Calculated properties

[r²SCAN] gallium arsenide, v_As-mediated Te_As diffusion, path: the lowest for long-range travel, charge -2 (remark: a rival form or path lies close; this method missed its lab check): Em(ΔV/V0 = -1.5%, hydrostatic strain) = 3.159 eV, Em(ΔV/V0 = +1.5%, hydrostatic strain) = 3.280 eV, minimum hopping barrier among orientations at ε_biaxial = -2% in the (001) plane = 2.963 eV, minimum hopping barrier among orientations at ε_biaxial = +2% in the (001) plane = 3.094 eV, lowest migration barrier over all orientations with uniaxial stress along [110] giving -1% strain = 3.115 eV, lowest migration barrier over all orientations with uniaxial stress along [110] giving +1% strain = 3.158 eV
[optB86b-vdW on r2SCAN geometries] Ru₂Al₃ (I4/mmm, No. 139), vacancy-mediated Os diffusion, Ru-site substitutional–vacancy pair, vacancy also on the Ru site (remark: not checked against measurements): vacancy–solute binding energy, positive for attraction = 0.02 eV
[ωB97X-D3(BJ)] gas-phase protolysis Ru(CH2CHCH2)2(cod) + HCl → Ru(CH2CHCH2)(cod)Cl + CH3CHCH2, cod: 1,5-cyclooctadiene: length of the reacting Ru–C bond in the first reactant = 2.17 Å, Mayer bond index for the Ru-C bond that reacts in the first reactant = 1.85, Hirshfeld atomic charge on ruthenium in reactant 1 = 0.40 e, length of the reacting H–Cl bond in the second reactant = 1.28 Å, BO_Mayer(H–Cl) of the reacting bond in reactant 2 = 0.99
[HSE06] hexagonal lanthanum oxide (P3̄m1, No. 164), point defect Ge_La, charge -2, spin 1/2, about C1 symmetry, nucleus: O with 1 Ge at 1.98 Å and 5 La at 2.61 to 2.97 Å, 1.98 Å from the atom with the most spin (remark: this charge is never the stable one): l = 1 component of the spin population in the atom's PAW sphere = 0.029 electrons